Crystal  Space group  System  Theory  Result
L12 Pt3Sn  Pm-3m  Be substituting for Pt, 16.7% Be  LDA  density of electronic states g(E) within roughly 0.4 eV on either side of the Fermi level 0.481 states/eV per atom
Cu₃Sr₃Zn₈  Immm, orthorhombic  Al_Zn center (4-fold site), doped with 12.5% aluminum  HISS  density of electronic states g(E) within roughly 0.4 eV on either side of the Fermi level 0.324 states/eV per atom
Nb2RhAl3  P63/mmc  neutral Nb vacancy, 36-atom cell  TASK  density of electronic states g(E) within roughly 0.4 eV on either side of the Fermi level 0.529 states/eV per atom
Au₂Ga₂Zn  P6₃/mmc, hexagonal  -  PBEsol  density of electronic states g(E) within roughly 0.4 eV on either side of the Fermi level 0.355 states/eV per atom
AgPt₂Zr  I4/mmm, tetragonal  Ir_Pt center, sublattice concentration 1/16  r2SCAN  density of electronic states g(E) within roughly 0.4 eV on either side of the Fermi level 0.355 states/eV per atom
GeInNa  F-43m, cubic  Hg_Na center, sublattice concentration 1/8  HSE06  density of electronic states g(E) within roughly 0.4 eV on either side of the Fermi level 0.123 states/eV per atom
BiIn₂Ni₆Sb  P-6m2, hexagonal  neutral V_In center, simulation box of 30 atoms  LDA  density of electronic states g(E) within roughly 0.4 eV on either side of the Fermi level 0.762 states/eV per atom
CaMg₂Rh  Cmcm, orthorhombic  neutral Rh_Mg center, simulation box of 32 atoms  r2SCAN  density of electronic states g(E) within roughly 0.4 eV on either side of the Fermi level 0.520 states/eV per atom
ordered Ta₀.₂₅Nb₀.₇₅N  Pmm2, orthorhombic  vanadium dopant on a Nb site (site 2 of 3), doped with 8.33% vanadium  PBEsol  density of electronic states g(E) within roughly 0.4 eV on either side of the Fermi level 0.221 states/eV per atom
tetrataenite (FeNi)  -  In_Fe center, sublattice concentration 1/16  r2SCAN  density of electronic states g(E) within roughly 0.4 eV on either side of the Fermi level 0.616 states/eV per atom; spin polarisation near the Fermi level -53.29 %; total spin magnetic moment of the cell 53.01 Bohr magnetons; largest single-site spin moment (m_max) 3.022 Bohr magnetons
Hf₄SSe₅Te₂  P3m1, trigonal  neutral Te_Se center (site 2 of 5), simulation box of 36 atoms  rev-vdW-DF2  density of electronic states g(E) within roughly 0.4 eV on either side of the Fermi level 0.234 states/eV per atom
GaTi₃Zn₂  C2/m, monoclinic  Si_Ga center, sublattice concentration 1/6  HSE06  density of electronic states g(E) within roughly 0.4 eV on either side of the Fermi level 0.625 states/eV per atom